Calculated properties

compound, symmetry, functional, ΔE_RPA for Ga(s) release [eV per Ga atom]
Rh5AuGa4, P4/mmm, the RPA on a reaction (on r2SCAN's orbitals), 1.46